Calculated properties

compound & system & theory & remark & result \\
\hline
a-Si3N4 slab terminated by NH2 (4.3 nm⁻²) and NH (4.3 nm⁻²) & reaction [C2H3O2]* + Hf(MeCp)2Me2 → Me* + [C2H3O2]Hf(MeCp)2Me (Hf(MeCp)2Me2 = dimethylbis(methylcyclopentadienyl)hafnium) at a full inhibitor layer of acetic acid (bound by AcOH + NH2* → C2H3O2* + NH3; 4.3 per nm²), less one molecule per cell,, 1.16 nm² cell & rev-vdW-DF2//r²SCAN+rVV10 & not checked against measurements; its edge-sharing tetrahedra may be unusually reactive; one patch of a glass that a learned potential made; the slab has a lower form & reaction energy from the separated reactants to the adsorbed products -1.55 eV; reaction energy including product desorption, relative to the separated reactants -0.85 eV \\
Ni(acac)2 → Ni(CH3C(O)CHC(CH2)O)(acac) + H (all species adsorbed on Ni(111)) & acac: acetylacetonate & RPBE//rev-vdW-DF2 & this method puts whole depositions too far uphill & Δ_rE for separately adsorbed species -0.27 eV \\
bare Ru(0001) slab & reaction Hf(NMe2)4 → Hf(NMe2)3* + NMe2* (Hf(NMe2)4 = tetrakis(dimethylamido)hafnium) at a full inhibitor layer of hexafluoroacetylacetone (enol) (bound by Hhfac → C5HO2F6* + ½ H2; 2.5 per nm²), 1.57 nm² cell & r²SCAN+rVV10 & not checked against measurements; the inhibitors move aside, over an unknown barrier & reaction energy from the separated reactants to the adsorbed products 0.11 eV \\
Hf(NH3)(ads) → Hf(ads) + NH3(ads) on HfN(100) with mixed Hf/N termination & - & rev-vdW-DF2 & this method puts whole depositions too far uphill; the program warned about an electronic state & Δ_rE for separately adsorbed species 0.03 eV \\